DFT results

bare TiN(100) surface, reaction [C2H5O]* + Mo(PhEt)2 → [C2H5O]Mo(PhEt)* + PhEt (Mo(PhEt)2 = bis(ethylbenzene)molybdenum) at a full inhibitor layer of ethanol (bound by EtOH → C2H5O* + ½ H2; 6.7 per nm²), less one molecule per cell,, 1.78 nm² periodic slab, gas held at 10 Pa by transition-state theory on r2SCAN+rVV10 (remark: not checked against measurements; the separated products may be too high; with estimated vibrations) => activation energy from the local Arrhenius slope for gaseous product desorption at 250 °C 0.46 eV, log10 of the pre-exponential factor for product desorption in s⁻¹ at 250 °C 16.2, common logarithm of k_des in s⁻¹ for the volatile product at 250 °C 11.8
a-HfO2 (6.7 OH/nm²), reaction O-H* + Hf(NMe2)4 → O-Hf(NMe2)3* + HNMe2 (Hf(NMe2)4 = tetrakis(dimethylamido)hafnium), 1.19 nm² periodic slab, gas held at 10 Pa by transition-state theory on optB88-vdW//r2SCAN+rVV10 (remark: not checked against measurements; one patch of a glass that a learned potential made; with estimated vibrations) => activation energy from the local Arrhenius slope for gaseous product desorption at 250 °C 0.87 eV, common logarithm of k_des in s⁻¹ for the volatile product at 250 °C 10.8
amorphous Si3N4 film surface with NH2 and NH site densities of 4.3 and 4.3 nm⁻², respectively, reaction Ru(tmm)(CO)3 → Ru(tmm)(CO)2* + CO (Ru(tmm)(CO)3 = tricarbonyl(trimethylenemethane)ruthenium) at a full inhibitor layer of HCOOH (bound by HCOOH + NH2* → CHO2* + NH3; 4.3 per nm²), 1.16 nm² periodic slab, gas held at 10 Pa by transition-state theory on HSE06-D3(BJ)//r2SCAN+rVV10 (remark: not checked against measurements; its edge-sharing tetrahedra may be unusually reactive; one patch of a glass that a learned potential made; the slab has a lower form; with estimated vibrations) => activation energy from the local Arrhenius slope for gaseous product desorption at 250 °C 0.24 eV, common logarithm of k_des in s⁻¹ for the volatile product at 250 °C 12.0
amorphous Al2O3 with 7.2 OH per nm², reaction OH* + PhCOOH → C7H5O2* + H2O (PhCOOH = benzoic acid), 1.11 nm² cell, gas at 10 Pa by transition-state theory on r2SCAN+rVV10 (remark: not checked against measurements; one patch of a glass that a learned potential made; other bonds change too; the slab has a lower form; with estimated vibrations) => activation energy from the local Arrhenius slope for gaseous product desorption at 250 °C 0.42 eV, log10 of the pre-exponential factor for product desorption in s⁻¹ at 250 °C 15.8, common logarithm of k_des in s⁻¹ for the volatile product at 250 °C 11.8
alpha-cristobalite SiO2(101) with 4.9 surface hydroxyls per nm² present as single silanols, reaction O-H* + MoCl5 → O-MoCl4* + HCl, 1.63 nm² periodic slab, gas held at 10 Pa by transition-state theory on r2SCAN+rVV10 (remark: not checked against measurements) => activation energy from the local Arrhenius slope for gaseous product desorption at 250 °C 0.43 eV, log10 of the pre-exponential factor for product desorption in s⁻¹ at 250 °C 16.8, common logarithm of k_des in s⁻¹ for the volatile product at 250 °C 12.6
Cu native-oxide surrogate, Cu2O(100) with 5.6 bridging OH per square nanometer, reaction O-H* + MoCl5 → O-MoCl4* + HCl at a full inhibitor layer of bis(dimethylamino)dimethylsilane (bound by SiMe2(NMe2)2 + H* → SiC4H12N* + C2H7N; 1.4 per nm²), 1.43 nm² periodic slab, gas held at 10 Pa by transition-state theory on r2SCAN+rVV10 (remark: not checked against measurements; with estimated vibrations) => activation energy from the local Arrhenius slope for gaseous product desorption at 400 °C 0.41 eV, log10 of the pre-exponential factor for product desorption in s⁻¹ at 400 °C 15.5, common logarithm of k_des in s⁻¹ for the volatile product at 400 °C 12.4
Mo native oxide, modeled as a-MoO3 with 4.1 OH/nm², reaction OH* + BuPO3H2 → O2P(OH)Bu* + H2O (BuPO3H2 = butylphosphonic acid), 1.46 nm² periodic slab, gas held at 10 Pa by transition-state theory on HSE06-D3(BJ)//r2SCAN+rVV10 (remark: not checked against measurements; one patch of a glass that a learned potential made; the path is probably at a poor site) => activation energy from the local Arrhenius slope for gaseous product desorption at 250 °C 0.96 eV, common logarithm of k_des in s⁻¹ for the volatile product at 250 °C 7.9
bare Cu(111), reaction C4H9S* + H2O → BuSH + OH* at a full inhibitor layer of butanethiol (bound by BuSH → C4H9S* + ½ H2; 6.1 per nm²), 1.48 nm² cell, gas at 10 Pa by transition-state theory on rev-vdW-DF2//r2SCAN+rVV10 (remark: r2SCAN+rVV10 missed its lab check on layers' densities and losses) => activation energy from the local Arrhenius slope for gaseous product desorption at 250 °C 0.63 eV, common logarithm of k_des in s⁻¹ for the volatile product at 250 °C 12.9
Si(100)-(2×1) with two H per dimer, one on each dimer atom, reaction Si-H* + MoO2Cl2 → Si-Cl* + MoHO2Cl at a full inhibitor layer of butylphosphonic acid (bound by BuPO3H2 + H* → PC4H10O3* + H2; 5.1 per nm²), less one molecule per cell,, 1.18 nm² periodic slab, gas held at 10 Pa by transition-state theory on r2SCAN+rVV10 (remark: not checked against measurements; with estimated vibrations) => activation energy from the local Arrhenius slope for gaseous product desorption at 400 °C 1.23 eV, log10 of the pre-exponential factor for product desorption in s⁻¹ at 400 °C 16.7, common logarithm of k_des in s⁻¹ for the volatile product at 400 °C 7.6
a-Si2N2O (NH2: 1.7 nm⁻², OH: 3.4 nm⁻², NH: 3.4 nm⁻²), reaction O-H* + HfCl4 → O-HfCl3* + HCl, 1.18 nm² periodic slab, gas held at 10 Pa by transition-state theory on ωB97M-V//r2SCAN+rVV10 (remark: not checked against measurements; its edge-sharing tetrahedra may be unusually reactive; one patch of a glass that a learned potential made; the adsorbed by-product has given its proton to another atom; the slab has a lower form) => activation energy from the local Arrhenius slope for gaseous product desorption at 250 °C 0.50 eV, common logarithm of k_des in s⁻¹ for the volatile product at 250 °C 11.3
a-TiO2 (4.1 OH/nm²), reaction Ru(tmm)(CO)3 → Ru(tmm)(CO)2* + CO (Ru(tmm)(CO)3 = tricarbonyl(trimethylenemethane)ruthenium) at a full inhibitor layer of pyridine (bound by pyridine + H* → C5H6N*; 1.4 per nm²), 1.46 nm² periodic slab, gas held at 10 Pa by transition-state theory on ωB97M-V//r2SCAN+rVV10 (remark: not checked against measurements; one patch of a glass that a learned potential made; the reference layer relaxed to a lower form; the separated products may be too high; with estimated vibrations) => activation energy from the local Arrhenius slope for gaseous product desorption at 250 °C 0.19 eV, common logarithm of k_des in s⁻¹ for the volatile product at 250 °C 12.5
hydroxylated monoclinic ZrO2(-111), with 4.5 bridging OH per nm², reaction O-H* + HfCl4 → O-HfCl3* + HCl, 1.33 nm² cell, gas at 10 Pa by transition-state theory on ωB97M-V//r2SCAN+rVV10 (remark: not checked against measurements; with estimated vibrations) => activation energy from the local Arrhenius slope for gaseous product desorption at 250 °C 0.45 eV, common logarithm of k_des in s⁻¹ for the volatile product at 250 °C 10.8
wurtzite CoO(0001) with 5.7 bridging OH per nm² (a model of cobalt's native oxide), reaction O-H* + Hf(OiPr)4 → O-Hf(OiPr)3* + iPrOH (Hf(OiPr)4 = tetraisopropoxohafnium), 1.40 nm² cell, gas at 10 Pa by transition-state theory on rev-vdW-DF2//r2SCAN+rVV10 (remark: not checked against measurements; this method nearly closes the oxide's gap) => activation energy from the local Arrhenius slope for gaseous product desorption at 250 °C 0.43 eV, common logarithm of k_des in s⁻¹ for the volatile product at 250 °C 12.9
amorphous WO3 with 4.1 OH per nm² (a model of tungsten's native oxide), reaction [C4H12NSi]H* + Hf(NMe2)4 → [C4H12NSi]Hf(NMe2)3* + HNMe2 (Hf(NMe2)4 = tetrakis(dimethylamido)hafnium) at a full inhibitor layer of bis(dimethylamino)dimethylsilane (bound by SiMe2(NMe2)2 + 2 H* → SiC4H13N* + C2H7N; 2.0 per nm²), 1.46 nm² cell, gas at 10 Pa by transition-state theory on HSE06-D3(BJ)//r2SCAN+rVV10 (remark: not checked against measurements; one patch of a glass that a learned potential made; other bonds change too; the reference layer relaxed to a lower form; with estimated vibrations) => activation energy from the local Arrhenius slope for gaseous product desorption at 250 °C 0.74 eV, common logarithm of k_des in s⁻¹ for the volatile product at 250 °C 10.0
a-Ta2O5 (4.7 OH/nm²), reaction [C2H3O2]H* + HfCl4 → [C2H3O2]HfCl3* + HCl at a full inhibitor layer of acetic acid (bound by AcOH + OH* → C2H3O2* + H2O; 3.9 per nm²), 1.27 nm² periodic slab, gas held at 10 Pa by transition-state theory on optB88-vdW//r2SCAN+rVV10 (remark: not checked against measurements; one patch of a glass that a learned potential made; the slab has a lower form; with estimated vibrations) => activation energy from the local Arrhenius slope for gaseous product desorption at 250 °C 0.29 eV, common logarithm of k_des in s⁻¹ for the volatile product at 250 °C 12.2
OH-terminated wurtzite ZnO(0001) with a bridging hydroxyl density of 5.6 nm⁻², reaction OH* + aniline → NHPh* + H2O, 1.08 nm² periodic slab, gas held at 10 Pa by transition-state theory on r2SCAN+rVV10 (remark: not checked against measurements; the polar slab has an unscreened field) => activation energy from the local Arrhenius slope for gaseous product desorption at 250 °C 0.99 eV, log10 of the pre-exponential factor for product desorption in s⁻¹ at 250 °C 16.5, common logarithm of k_des in s⁻¹ for the volatile product at 250 °C 6.9